Simulation summary

| crystal | symmetry | system | method | remark | result |
|---|---|---|---|---|---|
| the product complex of the gas-phase ligand exchange Ru(CH2CHCH2)2(cod) + SiH2Cl2 → Ru(CH2CHCH2)(cod)Cl + SiH2ClCH2CHCH2 | - | singlet; cod: 1,5-cyclooctadiene | r²SCAN-D4//ωB97X-D3(BJ) | not checked against measurements | H_rel (298 K, separated reactants as zero) 14.5 kJ mol⁻¹ |
| PbZrO3 (lead(II) zirconate) | Pbam | Au dopant on a Pb site (Au_Pb), at the 4h position with 8 O nearest neighbours, average bond length 2.73 Å | DFT (r2SCAN) | - | shortest Au–O bond length, q = +3 2.02 angstrom; Δr(Au) from the lattice site, q = +3 1.19 angstrom; shortest Au–O bond length, q = +1 1.99 angstrom; Δr(Au) from the lattice site, q = +1 1.36 angstrom; shortest Au–O bond length, q = -1 2.12 angstrom; Δr(Au) from the lattice site, q = -1 0.57 angstrom |
| the gas-phase reaction Ru(C2H5)Cp(CO)2 + Si(CH3)(OSiH3)3 → Ru(C2H5)(CH3)(CO)2 + Si(OSiH3)3(cyclo[CHCHCHCHCH]) | - | second reactant: a molecular model of a methyl; surface modeled: a low-k organosilicate | r²SCAN-D4//ωB97X-D3(BJ) (ωB97X-V for some structures) | not checked against measurements | enthalpy of reaction at 298 K 225.8 kJ mol⁻¹ |
| PtAl2 (platinum dialuminide) | Fm-3m | fluorite phase, relaxed tensile test along [100], constant confining pressure of 4 GPa, σ and ε referenced to the hydrostatically compressed crystal | DFT (r2SCAN) | past the first instability in r2SCAN | transverse strain along [010] at 40% tensile strain -11.4 %; transverse strain along [010] at 42.5% tensile strain -11.7 %; transverse strain along [010] at 45% tensile strain -12.0 %; transverse strain along [010] at 47.5% tensile strain -12.4 %; transverse strain along [010] at 50% tensile strain -12.7 %; transverse strain along [010] at 52.5% tensile strain -13.0 % |
| polar orthorhombic (Pca21) Hf0.5Zr0.5O2 with Ga on 12.5% of the cation sites and compensating vacancies on 3.12% of the O sites | - | (111) film at +2% biaxial strain, one quasi-random Hf14Zr14Ga4O62 cell, lowest unconstrained path found for polarization reversal in 32 formula units | DFT (LDA) | not checked against measurements; the polar phase is strongly distorted | ferroelectric switching barrier 50.7 meV per formula unit |
| AlBrCl* on Al-terminated D0₂₃ (tI16) ZrAl3(110) | - | - | rev-vdW-DF2 | - | q_ads (Bader) -0.72 e; work function change upon adsorption at one adsorbate per 1.47 nm² 0.23 eV; highest harmonic vibrational frequency of the adsorbate 401 1/cm |
| transition state for the oxidative addition reaction IrH(PF3)3 + H2O → IrH2(OH)(PF3)3 in the gas phase | - | singlet reaction channel | ωB97X-D3(BJ) | - | O-H distance (breaking bond) 1.40 angstrom; MBO of the breaking O–H bond 0.35; Ir-O distance (forming bond) 2.17 angstrom; Mayer bond order between the bond-forming Ir and O atoms 0.50; Ir-H distance (forming bond) 1.67 angstrom; Mayer bond order between the bond-forming Ir and H atoms 0.54 |
| cubic diamond (carbon) | - | substitutional Co dopant (Co_C), defect charge -2, spin moment 3 μ_B, concentration 1·10²⁰ cm⁻³, RTA solution at T = 300 K, neglecting scattering by free electrons and holes | HSE06 (partly with r²SCAN force constants) + T-matrix and Boltzmann transport | the same calculation in r2SCAN missed its lab check on dopants that give free carriers; leaves out scattering by the defect's spin or reorientation; from a small supercell, whose images affect the defect strongly | ν at 50% cumulative κ_L 5.3 THz; MFP at the 50% point of the phonon thermal conductivity accumulation function 1200 nm |
| Re (rhenium) | P6_3/mmc | sheared along [-12-10] on (10-10), cell otherwise free to relax | DFT (r2SCAN) | in r2SCAN the structure is unstable, or nearly so, even before it's strained | shear modulus G at small strain 171 GPa |
| interstitial O near the interface of amorphous ZrO2 on amorphous Al2O3 | - | 5.1 Å into the amorphous Al2O3 from interface 2, bonded to 2 O at charge +2, bonded to 3 Al at charge -2 | TASK | one site in one model; a metastable level in HSE06; the defect moves or rebonds away from this site; not converged with the cell's size; the same calculation in HSE06 missed its lab check | (-1/-2) charge transition level above the VBM of amorphous ZrO2 1.02 eV |
| amorphous InGaZnO_x (In/Ga/Zn molar ratio 1/2/1) | - | O atom (bonded to 2 Ga and 2 Zn; 2.81 Å from the defect) at interstitial H (charge +1; as a hydroxyl; nearest metals Zn at 2.2 Å, Zn at 2.6 Å, Ga at 2.7 Å, Ga at 2.8 Å and In at 2.9 Å) | DFT (r2SCAN) | such values missed their lab check; a learned potential made the glass | ¹⁷O NMR quadrupolar coupling parameter C_Q -2.54 MHz; quadrupolar asymmetry 0.73 |
| gas-phase dissociative ionization e⁻ + BMe2(Me-amd) → BMe(Me-amd)⁺ + CH3 + 2 e⁻ | - | Me-amd: N,N'-dimethylacetamidinato | r²SCAN-D4//ωB97X-D3(BJ) | not checked against measurements | thermochemical threshold at 0 K 8.34 eV |